First-principles data

bare Re(0001), ordered monolayer of the thiol C4H10S (R-SH → RS* + ½ H2, R = butyl), 3.81 molecules per nm², 1 per cell / BEEF-vdW on rev-vdW-DF2 geometries (remark: this kind of calculation missed its lab check; such changes were mostly too negative) / work function difference (coated minus uncoated) -1.98 eV
substitutional Si on the Ru site in amorphous Ru50Ti50, averaged over sites / RPBE on r2SCAN geometries (remark: not checked against measurements; a learned potential made the glass; sites were chosen for an easy hop of the host's atom) / binding energy to a neighboring Ru vacancy (positive = attractive) -0.12 eV / activation barrier for a jump into an adjacent vacant Ru site 0.51 eV
cleavage of the Si–N bond of the silicon nitride cluster model Si(NH2)3-NH2 by HF in aqueous solution, associative pathway, 6 additional explicit waters, etchant concentration 1 mol/L / B3LYP-D4/C-PCM (remark: this method missed its lab check; ωB97M-V's Si-N barriers are far below those from measured etch rates) / Gibbs energy change at 25 °C on going from the structure at the foot of the ωB97M-V barrier to the one at its top 34.0 kJ/mol
hydroxylated monoclinic HfO2(-111), with 2.3 terminal OH, 2.3 bridging OH and 2.3 H2O per nm², F atom (bonded to 2 Hf of the surface) of reacted XeF2 (split into Xe (with no bond to the surface) and 2 × F (on Hf)), coverage 0.76 per nm² / r2SCAN ΔSCF on r2SCAN+rVV10 geometries (remark: not checked against measurements; other products may be lower) / E_B(F 1s) − E_B(F 1s, F bonded to Xe in XeF2 gas) -1.76 eV / initial-state contribution to the F 1s core-level shift relative to F bonded to Xe in gas-phase XeF2 -0.79 eV / final-state effect on the F 1s core-electron binding energy shift from F bonded to Xe in gaseous XeF2 -0.97 eV